Sc2SeTe2 (space group R-3m, #166) (+0.8% biaxial strain in the (0001) plane) was studied in rVV10, where its elastic strain energy equals 0.998 meV per atom and its half-trace of the in-plane stress tensor (compression negative) equals 0.713 GPa.

CuInTe2 (space group I-42d) (+2% biaxial strain in the (001) plane, other dimensions held) was studied in GGA-PBEsol, where its elastic strain energy equals 7.361 meV per atom and its half-trace of the in-plane stress tensor (compression negative) equals 1.982 GPa.

FePt6Ni (space group P4/mmm) (+4.5% biaxial strain in the (001) plane) was studied in MACE-MPA-0 (machine-learned potential), where its elastic strain energy equals 39.35 meV per atom and its half-trace of the in-plane stress tensor (compression negative) equals 8.230 GPa.

Within MACE-MPA-0 (machine-learned potential), CaCoRuGe2 (space group I-4m2, #119) (+2.4% uniaxial strain along [001]) is found to have an elastic strain energy of 2.645 meV per atom and a σ (uniaxial, tension positive) of 2.026 GPa.